{"formula": "t-HfO2:Sr (P42/nmc) with 3.12% Sr on the cation sublattice and 1.56% charge-compensating V_O on the O sublattice", "case": "clamped to the polar phase's (111) plane at +3% biaxial strain, in its own lowest orientation, one quasi-random Hf31SrO63 cell", "xc": "r2SCAN+rVV10", "remark": "the tetragonal cell is distorted, and is tetragonal only on average", "mean qB(Sr) [e]": 1.61, "mean qB(Hf) [e]": 2.73, "mean qB(O) [e]": -1.37}